Calculated properties

According to HSE, B<sub>i</sub> in 4H-silicon carbide (4H polytype, charge +2, spin 1/2, about C3v symmetry, nucleus: Si with 4 C at 1.87 to 2.02 Å, 3.67 Å from the atom with the most spin, mean of 3 alike) (remark: the isotropic part lacks core polarization) has a ²⁹Si isotropic hyperfine coupling constant of -22.1 MHz and an axial spin-dipolar term b of the ²⁹Si A-tensor (A∥ = a<sub>iso</sub> + 2b) of -2.46 MHz.
At the HSE level, a C<sub>Si</sub>-Zn<sub>Si</sub> pair in diamond cubic silicon (Fd-3m, cubic) (charge -1, spin 1/2, about Cs symmetry, nucleus: Si with 3 Si at 2.33 to 2.37 Å and 1 Zn at 2.51 Å, with the most spin, mean of 2 alike) (remark: the isotropic part lacks core polarization) shows a ²⁹Si isotropic hyperfine coupling constant of -131 MHz and an axial spin-dipolar term b of the ²⁹Si A-tensor (A∥ = a<sub>iso</sub> + 2b) of -26.3 MHz.
At the PBEsol on HSE06 geometries level, Si<sub>i</sub> in zinc blende Si<sub>0.5</sub>Ge<sub>0.5</sub> (F-43m, cubic) (an ordered alloy, charge +1, spin 1/2, about C1 symmetry, nucleus: Si with 4 Si at 2.34 to 2.41 Å and 1 Ge at 2.74 Å, part of the defect, 2.41 Å from the atom with the most spin) (remark: this charge is never the stable one; sensitive to the k-mesh; the isotropic part lacks core polarization) shows a ²⁹Si isotropic hyperfine coupling constant of -3.40 MHz and an axial spin-dipolar term b of the ²⁹Si A-tensor (A∥ = a<sub>iso</sub> + 2b) of 0.88 MHz.
According to HSE, an O<sub>N</sub>-v<sub>N</sub> pair in beta-silicon nitride (charge -1, spin 1/2, on the N site with 3 Si at a mean 1.73 Å and the N site with 3 Si at a mean 1.74 Å, about Cs symmetry, nucleus: Si with 3 N at 1.73 to 1.78 Å and 1 Si at 2.33 Å, 2.33 Å from the atom with the most spin, mean of 2 alike) (remark: the isotropic part lacks core polarization) has a ²⁹Si isotropic hyperfine coupling constant of 34.3 MHz and an axial spin-dipolar term b of the ²⁹Si A-tensor (A∥ = a<sub>iso</sub> + 2b) of -2.95 MHz.
According to DD-PBE0 on HSE06 geometries, a Mg<sub>Si</sub>-N<sub>O</sub> pair in α-quartz silica (P3<sub>2</sub>21, trigonal) (charge 0, spin 1/2, about C1 symmetry, nucleus: Si with 3 O at 1.59 to 1.62 Å and 1 N at 1.79 Å, 1.79 Å from the atom with the most spin) (remark: the isotropic part lacks core polarization) has a ²⁹Si isotropic hyperfine coupling constant of 37.9 MHz and an axial spin-dipolar term b of the ²⁹Si A-tensor (A∥ = a<sub>iso</sub> + 2b) of -1.38 MHz.
According to DD-PBE0 on HSE06 geometries, O<sub>N</sub> in sinoite (disilicon dinitride oxide) (charge -2, spin 1/2, about C1 symmetry, nucleus: Si with 2 O at 1.71 to 1.75 Å and 2 N at 1.75 to 1.81 Å, 2.83 Å from the atom with the most spin) (remark: this charge is never the stable one; the isotropic part lacks core polarization) has a ²⁹Si isotropic hyperfine coupling constant of -327 MHz and an axial spin-dipolar term b of the ²⁹Si A-tensor (A∥ = a<sub>iso</sub> + 2b) of -20.2 MHz.